N on O's site in a stack of amorphous Al2O3 between TiN(001) electrodes with 5.2 more O per nm², 5.3 Å from the electrode's outer plane at interface 1, in the amorphous Al2O3, at a site bonded to 3 Al, 8.6×10¹³ per cm² by r2SCAN meta-GGA (remark: one site in one model; the defect moves or rebonds away from this site) → charge state at the electrode Fermi level 2 e, electrons donated by the defect to the electrode (Bader) 0.72, Bader charge of the N atom -0.83 e, shortest interatomic distance from the N atom to a bonded neighbor, O 1.370 Å